First-principles data

Mn5Nb2O12 [R-3] by r²SCAN => calculated E_g^dir 1.16 eV
Ba2AsCl [#166] by HSEsol => calculated E_g^dir 1.68 eV, density 4.50 g cm⁻³, decomposition energy ΔE_d (compound minus competing phases) -19 meV atom⁻¹
PtI3Cl [#7] by HSE06 => calculated E_g^dir 1.47 eV
Ba6PtTe8 [#225] by r2SCAN+rVV10 => calculated E_g^dir 0.99 eV
Mg4ZnO5 [C2/m] by r²SCAN => calculated E_g^dir 4.76 eV
Gd2SnS5 [#55] by r²SCAN => calculated E_g^dir 0.45 eV
rutile titania by r²SCAN => calculated E_g^dir 2.22 eV [lab value: smallest direct gap = 3.2 eV (rutile)]
aluminium selenide (Al2Se3) [#9] by r2SCANh => calculated E_g^dir 3.12 eV, density 3.83 g cm⁻³, decomposition energy ΔE_d (compound minus competing phases) -46 meV atom⁻¹ [lab value: band gap = 3.1 eV (α, monoclinic), density = 3.91 g/cm³ (monoclinic)]